crystal; system; theory; height of Pd above the clean surface's top atoms [Å]; displacement of Pd from the lattice site [Å]; distance from Pd to the nearest Si [Å]; distance from Pd to the nearest Sc [Å]; Bader charge of Pd [e]; largest displacement of a host atom [Å]
ScSi(010) slab with one Pd atom substituted at the Si site 2.1 Å below its Sc-terminated surface; lattice parameters c < a < b; rev-vdW-DF2; -1.98; 0.10; 2.49; 2.77; -1.77; 0.07